Q: What does r²SCAN give for InAgAu2 [I4/mmm, tetragonal]?
A: The enthalpy of formation is -0.15 eV per atom.

Q: What does r²SCAN give for In7Ag2Ca3 [R-3m, rhombohedral]?
A: The enthalpy of formation is -0.37 eV per atom.

Task: estimate the r²SCAN+U result for MoCaO3 [C2/c, monoclinic].
Answer: enthalpy of formation -2.61 eV per atom
Measurements on MoCaO3 (Pnma) find a formation enthalpy of -296 kcal/mol (298 K).

Q: What does r²SCAN+rVV10 give for RbCs4I5 [I4/mmm, tetragonal]?
A: The enthalpy of formation is -1.75 eV per atom.